DFT results

SiCl(ads) on hex. MoSi$_{2}$(10-11) (Si-term.) by optB88-vdW//rev-vdW-DF2 (remark: the same calculation in rev-vdW-DF2 missed its lab check) → energy of formation from SiH$_{4}$(g), HCl(g) and H$_{2}$(g) -1.61 eV
Ta(CH$_{3}$C(CH$_{2}$)CH$_{3}$)F$_{4}$ adsorbed on Al$_{3}$Ta(110) terminated by a layer of Al atoms by rev-vdW-DF2 (remark: this method missed its lab check) → formation energy ΔE$_{f}$ with respect to solid tantalum and gaseous CH$_{4}$, HF and H$_{2}$ -3.30 eV
CH$_{2}$C(O)CHC(CH)O* on O-precovered Ru(0001), 3.9 O nm⁻², surface cell area 1.02 nm² by optB88-vdW//rev-vdW-DF2 (remark: the same calculation in rev-vdW-DF2 missed its lab check on clean surfaces) → energy of formation from CH$_{4}$(g), H$_{2}$O(g) and H$_{2}$(g) 5.50 eV, ΔΔE_ads vs. clean surface (positive = weaker binding) 0.77 eV
SiFI2 adsorbed on Si/Ti-terminated C54-TiSi2(131) (axes a < b < c) by RPBE//rev-vdW-DF2 (remark: the same calculation in rev-vdW-DF2 missed its lab check) → formation energy (gas-phase reference states: HF, SiH$_{4}$, HI, H$_{2}$) -3.70 eV